Within r²SCAN, barium calcium aluminum oxide (BaCaAl$_{4}$O$_{8}$) (Pm) is found to have an onset of strong absorption (10 per μm) of 5.759 eV, a reflectance at 589 nm of 8.390 %, a refractive index at 589 nm of 1.816, an extinction coefficient at 589 nm of 0.000, a refractive index at 193 nm of 2.109 and an extinction coefficient at 193 nm of 0.283. Within HSE, a Na substitutional on Cd in chalcopyrite CdGeP$_{2}$ (1/10 substitution) (remark: doubtful: it includes the strain energy of another functional's geometry) is found to have a substitution energy of 1.42 eV. A Sn substitutional on Tl in CrVO4-type TlPO$_{4}$ (1/6 substitution) was studied in r2SCAN+D3(BJ)-ATM+SOC (remark: doubtful: it includes the strain energy of another functional's geometry), where its substitution energy equals -2.11 eV. Within PET-OMat-S (machine-learned potential), V3B3C (Cmcm) is found to have a shear modulus (Hill average) of 200.8 GPa, a Young's modulus (Hill average) of 481.9 GPa, a Poisson's ratio (Hill average) of 0.200, a longitudinal speed of sound in a polycrystal of 9.929 km/s, a transverse speed of sound in a polycrystal of 6.083 km/s and an elastic Debye temperature of 975.0 K. Within HSE12s, the (110) surface of Ag2BiSbSe4 (Imma) (14.3 Å film) is found to have a computed band gap of 0.82 eV. The (11$\bar{2}$0) facet of CdZn$_{3}$Se$_{3}$Te (P3m1) (thickness t = 10.3 Å) was studied in GGA-PBEsol, where its ionization energy equals 5.27 eV. Sn$_{2}$BO$_{3}$Cl (P321) was studied in HSE, where its lattice constant a equals 4.857 Å, its lattice constant c equals 6.324 Å, its density equals 4.263 g/cm³, its mean distance to the nearest neighbour equals 1.877 Å and its mean distance from Cl to its 14 nearest neighbours equals 3.355 Å. Within HSE, tin sulfide (Sn$_{6}$S$_{5}$) (C2/m) is found to have a computed band gap of 0.00 eV. Cs$_{2}$ZrCl$_{4}$Br$_{2}$ (C2/m) was studied in GGA-PBEsol (remark: doubtful), where its hole mass (harmonic mean over directions) equals 2.988 m_e. intermetallic V$_{2}$PdAg (C2/m) was studied in r²SCAN, where its volume equals 14.4 Å³/atom. Zr4Ti2NbN7 (R-3m) was studied in MACE-MPA-0 (machine-learned potential), where its elastic constant C44 equals 154.8 GPa and its Poisson's ratio (Hill average) equals 0.293. Within BEEF-vdW, palladium platinum nickel germanide (PdPt$_{2}$NiGe$_{2}$) (P3m1) is found to have a density of states within about 0.2 eV of the Fermi level of 0.374 states/eV per atom.